Simulation summary

- Re6IrB3 (P63mc): r²SCAN reflectance at 58.4 nm by TDDFT 39.5 %, reflectance at 30.4 nm by TDDFT 0.68 %, depth of absorption at 58.4 nm by TDDFT 4.3 nm, depth of absorption at 30.4 nm by TDDFT 30.4 nm
- MoRe3Si4 (R3): r²SCAN reflectance at 58.4 nm by TDDFT 45.5 %, reflectance at 30.4 nm by TDDFT 0.35 %, depth of absorption at 58.4 nm by TDDFT 8.2 nm, depth of absorption at 30.4 nm by TDDFT 32.5 nm